r2SCAN+rVV10 gives ZrCoSi (Pnma, #62) a formation enthalpy of -0.84 eV per atom.